Calculations on a (110) slab of HfZr$_2$Ag (roughly 9 Å in thickness, outermost Zr sites occupied by Nb) with HSE06 yield a workfunction of 3.74 eV.
With optB88-vdW, we obtain for a neutral missing Se atom (site 2 of 4) in triclinic TaMo$_3$Se$_4$Te$_4$ [P1, #1] (supercell of 24 atoms) a N(E) within ~0.4 eV of E$_F$ of 0.180 states/eV per atom.
With r2SCAN, we obtain for BaInP [P4/nmm] a N(E) within ~0.2 eV of E$_F$ of 0.210 states/eV per atom.
With mTASK, we obtain for a (101)-oriented tetragonal AuAlS$_2$ surface [P4$_2$/m, #84] (t$_{film}$ = 8.3 Å) an E$_{vac}$ − E$_{VBM}$ of 6.52 eV.
With r2SCAN, we obtain for a W substitutional on Ta in orthorhombic TiTa$_2$B$_4$ [Immm, #71] (1/10 substitution) a N(E) within ~0.4 eV of E$_F$ of 0.206 states/eV per atom.
Calculations on a Sn substitutional on Al (site 1 of 4) in orthorhombic Al$_7$P$_6$As [Imm2, #44] (1/14 substitution) with HSE06 yield a calculated largest energy gap near the Fermi level of 2.048 eV and a calculated energy gap between occupied and unoccupied states of 0.000 eV.
Calculations on trigonal Hf$_3$Zr$_2$TaN$_6$ [P3m1, #156] with PBEsol yield a N(E) within ~0.4 eV of E$_F$ of 0.278 states/eV per atom.
Calculations on a neutral P vacancy (next to 2 B) in Ga3BNP3 [Amm2] (32-atom cell, from the pure elements) with PET-OMAD-S+D3(BJ) (machine-learned potential) yield a ΔE$_f$ of 3.72 eV.
Calculations on a (001) slab of WPd$_4$ (roughly 8 Å in thickness, outermost Pd sites occupied by Ni) with PBEsol yield a N(E) within ~0.2 eV of E$_F$ of 1.023 states/eV per atom.
Calculations on the neutral Ga self-interstitial in tetragonal Y$_3$TiGa$_{12}$ [P4/mmm, #123] (supercell of 32 atoms) with PBEsol yield a N(E) within ~0.4 eV of E$_F$ of 0.399 states/eV per atom.
Calculations on a Mg substitutional on Bi in orthorhombic BiGaO$_3$ [Pmc2$_1$, #26] (1/6 substitution) with r2SCAN yield a substitutional energy of -1.21 eV.
With r2SCAN, we obtain for a Te substitutional on Ta in orthorhombic LaTaO$_4$ (doped with 12.5% tellurium) a cell spin magnetic moment of 1 Bohr magnetons and a largest local magnetic moment (spin contribution) of 0.148 Bohr magnetons.
With PBEsol, we obtain for a (010)-oriented monoclinic Pb$_3$CdSeTe$_3$ surface [Cm, #8] (t$_{film}$ = 11.0 Å) a conduction band minimum below the vacuum level of 4.14 eV.
Calculations on a 2D sheet of Hf$_3$SnSe$_6$Te$_2$ with HISS yield a N(E) within ~0.4 eV of E$_F$ of 0.070 states/eV per atom.
With TASK, we obtain for Pd substituting for Pt (site 2 of 2) in IrPt4Ni5 [P4/mmm] (25% Pd) a N(E) within ~0.4 eV of E$_F$ of 1.100 states/eV per atom, a spin polarisation in the vicinity of the Fermi level of -56.93 %, a cell spin magnetic moment of 6.816 Bohr magnetons and a largest local magnetic moment (spin contribution) of 0.974 Bohr magnetons.
With HSE06+D3, we obtain for a 2D sheet of trigonal InSiTe$_3$ [P$\bar{3}$1m, #162] (1-layer slab) a calculated E$_g$ (direct) of 1.538 eV and a harmonic mean of the directional hole effective masses of 0.326 m₀.
Calculations on a (001)-oriented orthorhombic SiSn surface [Fmmm, #69] (H-capped slab of thickness 11.0 Å) with HSE06 yield a conduction band minimum below the vacuum level of 3.89 eV.
With HSE06, we obtain for monoclinic Mg$_2$HfO$_4$ [C2/m, #12] a calculated energy gap of 5.55 eV.
Calculations on a neutral missing O atom (site 5 of 5) in strontium hexaferrite (SrFe$_{12}$O$_{19}$) (supercell of 64 atoms) with HSE06 (remark: doubtful: the run may have ended in a false, metastable or unconverged electronic or spin state) yield a cell spin magnetic moment of 114 Bohr magnetons and a largest local magnetic moment (spin contribution) of 4.205 Bohr magnetons.
With HSE06, we obtain for a (001)-oriented monoclinic Pt$_3$Ge$_2$Si$_2$ surface [C2/m, #12] (t$_{film}$ = 5.0 Å) (remark: doubtful: it includes the strain energy of another functional's geometry) a surface energy per unit area of 1.11 J/m^2.
Calculations on a Ta substitutional on Rh in CsCl-type RhIn [Pm$\bar{3}$m, #221] (doped with 6.25% tantalum) with OFR2 yield a N(E) within ~0.4 eV of E$_F$ of 0.541 states/eV per atom.
With r2SCAN, we obtain for a Ti substitutional on Sc in rocksalt ScN (1/16 substitution) a unit cell dimension a of 4.488 Å, a doped-site bond distance d$_{avg}$, averaged over the 6 nearest neighbours of 2.168 Å and a lattice volume change on a per-atom basis of -1.441 %.
With HISS, we obtain for a (11$\bar{2}$0)-oriented rhombohedral Ba$_2$SrAg surface [R3m, #160] (t$_{film}$ = 6.8 Å) (remark: doubtful: it includes the strain energy of another functional's geometry) a surface energy per unit area of 0.36 J/m^2.
With r2SCAN, we obtain for a neutral missing Se atom (next to 2 Sn and 1 Zr) in monoclinic ZrSnS$_2$Se$_2$ [Cc, #9] (pure-element reservoirs, 24-atom supercell) a ΔE$_f$ of 1.13 eV.
Calculations on a Te substitutional on Se in NaCl-type ScSe (1/16 substitution) with r²SCAN+SOC yield a N(E) within ~0.4 eV of E$_F$ of 0.628 states/eV per atom.
Calculations on Mo4CoGaSe8 [F-43m] with HSE06 (remark: doubtful: the cell's symmetry or starting geometry may have kept it from a lower structure) yield a calculated energy gap of 0.00 eV.
Calculations on a (100)-oriented tetragonal Ga$_3$Al$_2$As$_5$ surface [I$\bar{4}$m2, #119] (t$_{film}$ = 8.0 Å) with PBEsol yield an E$_{vac}$ − E$_{VBM}$ of 5.12 eV.
With r2SCAN, we obtain for the (010) surface of MnCu2Zn6 [C2/m] (3.8 Å film) (remark: not the ground state) a magnetization M of 0.48 μB per atom.
With r2SCAN, we obtain for a (001)-oriented orthorhombic CoPd$_2$Ni$_5$ surface [Immm, #71] (t$_{film}$ = 22.5 Å) a workfunction of 4.51 eV.
Calculations on Cd substituting for Ga (site 2 of 3) in AgInGa4Te8 [C2] (25% Cd) with HSE06 (remark: doubtful: a missing or small moment may come from starting with too little spin, or none) yield a cell spin magnetic moment of 0.000 Bohr magnetons and a largest local magnetic moment (spin contribution) of 0.000 Bohr magnetons.
Calculations on rhombohedral Nb$_2$Mo$_3$ [R$\bar{3}$m, #166] with PBEsol yield an elastic tensor component C$_{33}$ of 331.7 GPa, an elastic tensor component C$_{44}$ of 115.0 GPa, a Poisson's ratio (Voigt–Reuss–Hill average) of 0.324, a polycrystalline P-wave velocity of 6.143 km s⁻¹, an isotropic aggregate V$_S$ of 3.136 km s⁻¹ and a Debye characteristic temperature from elastic data of 414.1 K. Experimentally, Nb0.4Mo0.6 (alloy, bcc, Im-3m) has a Debye temperature of 429.4 K (calorimetric).
With rev-vdW-DF2, we obtain for a (010)-oriented monoclinic Ba$_2$CaIn$_2$Sb$_4$ surface [C2/m, #12] (t$_{film}$ = 10.2 Å) (remark: doubtful) a workfunction of 3.78 eV.